- (2×1)-reconstructed Si(100) carrying one H on every dimer atom, etch step Br2(g) → Br (on its neighbour Si) + Br (on the site's own Si), with the surface's Si-Si parted (the first reaction of Br2 near the Si-Si back bond of (*Si)2(*SiH)SiH), in-plane supercell area: 1.18 nm2: transition-state theory on r²SCAN+rVV10 (remark: this method missed its lab check on barriers; another bond may react more easily) log10 of the rate per vacant site in s⁻¹ for barrier crossing from the gas phase, 1 Torr and 25 °C 0.7, log10 of the rate per vacant site in s⁻¹ for barrier crossing from the gas phase, 1 Torr and 250 °C 1.4, log10 of the rate per vacant site in s⁻¹ for barrier crossing from the gas phase, 1 Torr and 600 °C 1.9, log10 of the rate coefficient in s⁻¹ for crossing the activation barrier from the adsorbed state, 25 °C 5.3, log10 of the rate coefficient in s⁻¹ for crossing the activation barrier from the adsorbed state, 250 °C 8.4, log10 of the rate coefficient in s⁻¹ for crossing the activation barrier from the adsorbed state, 600 °C 10.0
- α-cristobalite SiO2(101) with 4.9 single silanols per nm², reaction O-SiH2(NEt2)* + NH2 → O-SiH(NEt2)* + NH3 (hydrogen abstraction by a radical; following O-H* + SiH2(NEt2)2 → O-SiH2(NEt2)* + HNEt2; the grafted Si is bonded to one O of the surface), 1.63 nm² cell: transition-state theory on RPBE//r²SCAN+rVV10 (remark: not checked against measurements; depends by tenths of an eV on whether the radical is hydrogen-bonded; depends on whether the radical takes a hydrogen bond) base-10 logarithm of the forward reaction rate (s⁻¹ per vacant site) for the gaseous reactant at 1 Torr and 100 °C 2.5, base-10 logarithm of the forward reaction rate (s⁻¹ per vacant site) for the gaseous reactant at 1 Torr and 200 °C 2.4, base-10 logarithm of the forward reaction rate (s⁻¹ per vacant site) for the gaseous reactant at 1 Torr and 300 °C 2.4, base-10 logarithm of the forward reaction rate (s⁻¹ per vacant site) for the gaseous reactant at 1 Torr and 400 °C 2.4
- adsorbate-free Si₀.₅Ge₀.₅(001)-(2×1) with its in-plane lattice constrained to that of Si (−2.0%), reaction SiH3CH3(g) → SiH2CH3* + H* (dissociative adsorption) at the two atoms of one dimer (bare Ge and bare Ge), 2.36 nm² simulation cell: transition-state theory on HSE06-D3(BJ)//r²SCAN+rVV10 (remark: r2SCAN+rVV10 missed its lab check on barriers; one random arrangement of the alloy) log₁₀ of the rate of crossing the barrier from the gas, per free site, in s⁻¹, at p = 1 Torr and T = 400 °C 1.7, log₁₀ of the rate of crossing the barrier from the gas, per free site, in s⁻¹, at p = 1 Torr and T = 600 °C 1.9, log₁₀ of the rate of crossing the barrier from the gas, per free site, in s⁻¹, at p = 1 Torr and T = 800 °C 2.1, log₁₀ of the rate of crossing the barrier from the gas, per free site, in s⁻¹, at p = 1 Torr and T = 1000 °C 2.3, lg(k/s⁻¹), adsorbed state → TS, at 400 °C 7.8, lg(k/s⁻¹), adsorbed state → TS, at 600 °C 8.9
- H-passivated Ge(001)-(2×1), reaction Si3H8(g) + H* → SiH3* + Si2H6(g) (exchange with a surface group; the molecule's Si atom gives one of its own H atoms to the leaving group, and takes the surface's) at a surface Ge atom, 2.56 nm² simulation cell: transition-state theory on RPBE//r²SCAN+rVV10 (remark: not checked against measurements; a higher saddle may lie on the way) log₁₀ of the rate of crossing the barrier from the gas, per free site, in s⁻¹, at p = 1 Torr and T = 300 °C -16.7, log₁₀ of the rate of crossing the barrier from the gas, per free site, in s⁻¹, at p = 1 Torr and T = 400 °C -14.1, log₁₀ of the rate of crossing the barrier from the gas, per free site, in s⁻¹, at p = 1 Torr and T = 500 °C -12.1
- bare tetragonal SrTiO3(001), SrO-ended, etch step CF3I(g) → CF3 (on 1 O and 2 Sr) + I (on 2 Sr) (CF3I breaking its C-I bond), 1.21 nm² cell: transition-state theory on RPBE//r²SCAN+rVV10 (remark: not checked against measurements) log10 of the rate per vacant site in s⁻¹ for barrier crossing from the gas phase, 1 Torr and 250 °C -12.3, log10 of the rate per vacant site in s⁻¹ for barrier crossing from the gas phase, 1 Torr and 600 °C -6.5, log10 of the rate coefficient in s⁻¹ for crossing the activation barrier from the adsorbed state, 25 °C -19.5, log10 of the rate coefficient in s⁻¹ for crossing the activation barrier from the adsorbed state, 250 °C -5.6, log10 of the rate coefficient in s⁻¹ for crossing the activation barrier from the adsorbed state, 600 °C 1.8
- β-phase Ga₂O₃(010) surface after hydroxylation, with areal densities of 5.8 nm⁻² for terminal OH and 5.8 nm⁻² for bridging OH, reaction O-GaMe2* + H2O → O-GaMe(OH)* + CH4 (co-reactant's ligand exchange; following O-H* + GaMe3 → O-GaMe2* + CH4; the grafted Ga is bonded to one O and one OH of the surface), 1.37 nm² simulation cell: transition-state theory on RPBE//r²SCAN+rVV10 (remark: r2SCAN+rVV10 missed its lab check on barriers) log₁₀ of the rate of crossing the barrier from the gas, per free site, in s⁻¹, at p = 1 Torr and T = 100 °C -7.9, log₁₀ of the rate of crossing the barrier from the gas, per free site, in s⁻¹, at p = 1 Torr and T = 200 °C -5.9, log₁₀ of the rate of crossing the barrier from the gas, per free site, in s⁻¹, at p = 1 Torr and T = 300 °C -4.6, log₁₀ of the rate of crossing the barrier from the gas, per free site, in s⁻¹, at p = 1 Torr and T = 400 °C -3.6
- otherwise uncovered (110) surface of GaAs, reaction H2(g) + CH3* → H* + CH4(g) (exchange with a surface group; the molecule's H atom bonds to the surface group's C atom, and the rest of the molecule stays on the surface) at a surface Ga atom, neighbouring As atom carrying H, lateral cell area 1.35 nm²: transition-state theory on HSE06-D3(BJ)//r²SCAN+rVV10 (remark: not checked against measurements) log₁₀ of the rate of crossing the barrier from the gas, per free site, in s⁻¹, at p = 1 Torr and T = 400 °C -6.5, log₁₀ of the rate of crossing the barrier from the gas, per free site, in s⁻¹, at p = 1 Torr and T = 550 °C -4.7, log₁₀ of the rate of crossing the barrier from the gas, per free site, in s⁻¹, at p = 1 Torr and T = 700 °C -3.5
- H-covered 4H-SiC(0001) with bilayer steps, reaction SiH2Cl2(g) + H* → SiH2Cl* + HCl(g) (exchange with a surface group; the two bonds swap partners) at a surface C atom at a step's edge, 2.62 nm² cell: transition-state theory on ωB97M-V//r²SCAN+rVV10 (remark: not checked against measurements) log₁₀ of the rate of crossing the barrier from the gas, per free site, in s⁻¹, at p = 1 Torr and T = 1100 °C -8.1, log₁₀ of the rate of crossing the barrier from the gas, per free site, in s⁻¹, at p = 1 Torr and T = 1350 °C -6.2, log₁₀ of the rate of crossing the barrier from the gas, per free site, in s⁻¹, at p = 1 Torr and T = 1600 °C -4.7, lg(k/s⁻¹), adsorbed state → TS, at 1100 °C 0.8
- amorphous Si2N2O with 1.7 NH2, 3.4 OH and 3.4 NH per nm², reaction NH2* + H2O2 → OOH* + NH3 (surface group's replacement), 1.18 nm² cell: transition-state theory on RPBE//r²SCAN+rVV10 (remark: not checked against measurements; its edge-sharing tetrahedra may be unusually reactive; one patch of a glass that a learned potential made) log₁₀ of the rate of crossing the barrier from the gas, per free site, in s⁻¹, at p = 1 Torr and T = 100 °C -15.1, log₁₀ of the rate of crossing the barrier from the gas, per free site, in s⁻¹, at p = 1 Torr and T = 200 °C -11.9, log₁₀ of the rate of crossing the barrier from the gas, per free site, in s⁻¹, at p = 1 Torr and T = 300 °C -9.9, log₁₀ of the rate of crossing the barrier from the gas, per free site, in s⁻¹, at p = 1 Torr and T = 400 °C -8.4, lg(k/s⁻¹), adsorbed state → TS, at 100 °C -5.7, lg(k/s⁻¹), adsorbed state → TS, at 200 °C -2.2
- chlorine-terminated Si(001)-2×1 surface with one phosphorus atom just beneath the reaction site, reaction H(g) + Cl* → HCl(g) (abstraction by a radical) at a surface Si atom, 2.36 nm² simulation cell: transition-state theory on RPBE//r²SCAN+rVV10 (remark: r2SCAN+rVV10 missed its lab check on barriers) log₁₀ of the rate of crossing the barrier from the gas, per free site, in s⁻¹, at p = 1 Torr and T = 400 °C 4.2, log₁₀ of the rate of crossing the barrier from the gas, per free site, in s⁻¹, at p = 1 Torr and T = 600 °C 4.7, log₁₀ of the rate of crossing the barrier from the gas, per free site, in s⁻¹, at p = 1 Torr and T = 800 °C 5.0, log₁₀ of the rate of crossing the barrier from the gas, per free site, in s⁻¹, at p = 1 Torr and T = 1000 °C 5.2
- chlorinated monoclinic HfO2(-111), with 9.2 Cl per nm², ligand transfer Cl* + Hhfac → hfac* + HCl, which hands hfac to a top Hf atom (originally bonded to 4 O and 3 Cl), 1.31 nm² cell: transition-state theory on ωB97M-V//r²SCAN+rVV10 (remark: r2SCAN+rVV10 missed its lab check on barriers; a lower path may exist; includes the strain of a crowded layer; the saddle may be that of another motion) log10 of the rate per vacant site in s⁻¹ for barrier crossing from the gas phase, 1 Torr and 150 °C -10.0, log10 of the rate per vacant site in s⁻¹ for barrier crossing from the gas phase, 1 Torr and 250 °C -8.1, log10 of the rate per vacant site in s⁻¹ for barrier crossing from the gas phase, 1 Torr and 350 °C -6.8, log10 of the rate coefficient in s⁻¹ for crossing the activation barrier from the adsorbed state, 150 °C -3.6, log10 of the rate coefficient in s⁻¹ for crossing the activation barrier from the adsorbed state, 250 °C -0.5, log10 of the rate coefficient in s⁻¹ for crossing the activation barrier from the adsorbed state, 350 °C 1.6
- β-Si3N4(0001) with 6.0 NH2 and 6.0 NH per nm², reaction N-TaCl4* + NH3 → N-TaCl3(NH2)* + HCl (co-reactant's ligand exchange; following N-H* + TaCl5 → N-TaCl4* + HCl; the grafted Ta is bonded to one N of the surface; one surface proton has also moved), 1.50 nm² cell: transition-state theory on r²SCAN+rVV10 (remark: this method missed its lab check on barriers; the products lie above the transition state; the saddle may be that of another motion) log₁₀ of the rate of crossing the barrier from the gas, per free site, in s⁻¹, at p = 1 Torr and T = 200 °C -1.8, log₁₀ of the rate of crossing the barrier from the gas, per free site, in s⁻¹, at p = 1 Torr and T = 300 °C -1.2, log₁₀ of the rate of crossing the barrier from the gas, per free site, in s⁻¹, at p = 1 Torr and T = 400 °C -0.8, lg(k/s⁻¹), adsorbed state → TS, at 100 °C -3.7, lg(k/s⁻¹), adsorbed state → TS, at 200 °C -0.4, lg(k/s⁻¹), adsorbed state → TS, at 300 °C 1.7
- clean GaN(11-20) slab, reaction GeH4(g) → GeH3* + H* (dissociative adsorption; GeH3 goes to the Ga atom and H to the N atom) at two bonded surface atoms (bare Ga and bare N), computational cell spanning 1.14 nm^2: transition-state theory on RPBE//r²SCAN+rVV10 (remark: r2SCAN+rVV10 missed its lab check on barriers) base-10 logarithm of the forward reaction rate (s⁻¹ per vacant site) for the gaseous reactant at 1 Torr and 700 °C -1.7, base-10 logarithm of the forward reaction rate (s⁻¹ per vacant site) for the gaseous reactant at 1 Torr and 900 °C -0.8, base-10 logarithm of the forward reaction rate (s⁻¹ per vacant site) for the gaseous reactant at 1 Torr and 1100 °C -0.1
- β-ZrF4(100), ligand transfer F* + BCl3 → Cl* + BFCl2, which hands Cl to a top Zr atom (originally bonded to 6 F; already with 2 Cl in place of as many F), 1.54 nm² cell: transition-state theory on RPBE//r²SCAN+rVV10 (remark: r2SCAN+rVV10 missed its lab check on barriers) log10 of the rate per vacant site in s⁻¹ for barrier crossing from the gas phase, 1 Torr and 150 °C -16.5, log10 of the rate per vacant site in s⁻¹ for barrier crossing from the gas phase, 1 Torr and 250 °C -13.1, log10 of the rate per vacant site in s⁻¹ for barrier crossing from the gas phase, 1 Torr and 350 °C -10.8
- clean (111) surface of gold, etch step CHF3(g) → CHF2 (on 1 Au) + F (on 2 Au) (CHF3 breaking its C-F bond), in-plane supercell area: 1.16 nm2: transition-state theory on rev-vdW-DF2//r²SCAN+rVV10 (remark: not checked against measurements; a structure isn't fully relaxed) log10 of the rate per vacant site in s⁻¹ for barrier crossing from the gas phase, 1 Torr and 25 °C -37.4, log10 of the rate per vacant site in s⁻¹ for barrier crossing from the gas phase, 1 Torr and 250 °C -20.0, log10 of the rate per vacant site in s⁻¹ for barrier crossing from the gas phase, 1 Torr and 600 °C -10.5, log10 of the rate coefficient in s⁻¹ for crossing the activation barrier from the adsorbed state, 25 °C -29.3, log10 of the rate coefficient in s⁻¹ for crossing the activation barrier from the adsorbed state, 250 °C -11.3
- defective α-AlF₃(01-12) surface with one AlF₃ added as an ad-unit, ligand transfer F* + GaCl3 → Cl* + GaFCl2, which hands Cl to the added Al atom (originally bonded to 5 F), in-plane supercell area: 1.92 nm2: transition-state theory on RPBE//r²SCAN+rVV10 (remark: r2SCAN+rVV10 missed its lab check on barriers; a higher saddle may lie on the way; a lower path may exist; the barrier may be largely the molecule's release from another site; the products lie above the transition state; this method's largest rise lies between other states) log10 of the rate per vacant site in s⁻¹ for barrier crossing from the gas phase, 1 Torr and 350 °C -4.8, log10 of the rate coefficient in s⁻¹ for crossing the activation barrier from the adsorbed state, 150 °C 1.1, log10 of the rate coefficient in s⁻¹ for crossing the activation barrier from the adsorbed state, 250 °C 3.5, log10 of the rate coefficient in s⁻¹ for crossing the activation barrier from the adsorbed state, 350 °C 5.1
- adsorbate-free Si₀.₇₅Ge₀.₂₅(001)-(2×1) with its in-plane lattice constrained to that of Si (−1.0%), reaction SiH4(g) → SiH3* + H* (dissociative adsorption; SiH3 goes to the Ge atom and H to the Si atom) at the two atoms of one dimer (bare Si and bare Ge), 2.36 nm² simulation cell: transition-state theory on RPBE//r²SCAN+rVV10 (remark: r2SCAN+rVV10 missed its lab check on barriers; one random arrangement of the alloy) log₁₀ of the rate of crossing the barrier from the gas, per free site, in s⁻¹, at p = 1 Torr and T = 400 °C -1.3, log₁₀ of the rate of crossing the barrier from the gas, per free site, in s⁻¹, at p = 1 Torr and T = 600 °C -0.2, log₁₀ of the rate of crossing the barrier from the gas, per free site, in s⁻¹, at p = 1 Torr and T = 800 °C 0.4, log₁₀ of the rate of crossing the barrier from the gas, per free site, in s⁻¹, at p = 1 Torr and T = 1000 °C 0.9